* PbTcO3 [Imma]: r²SCAN site magnetic moment (max.) 1.52 μ_B, net magnetization 0.00 T, energy gain of the FM state over the most stable alternative spin configuration -307 meV per magnetic atom
* TiCoSb [P-62m]: r²SCAN site magnetic moment (max.) 1.08 μ_B, net magnetization 0.00 T, absolute DOS spin polarization at E_F 0.00 %, energy gain of the FM state over the most stable alternative spin configuration -12 meV per magnetic atom
* Ti6Sn2N [Fm-3m]: r²SCAN site magnetic moment (max.) 0.41 μ_B, net magnetization 0.00 T, absolute DOS spin polarization at E_F 0.00 %, energy gain of the FM state over the most stable alternative spin configuration -11 meV per magnetic atom
* Pd13Tl2 [Fmmm]: r²SCAN (remark: the magnetic order is undecided) site magnetic moment (max.) 0.29 μ_B, net magnetization 0.11 T, absolute DOS spin polarization at E_F 57 %, energy gain of the FM state over the most stable alternative spin configuration 0.0 meV per magnetic atom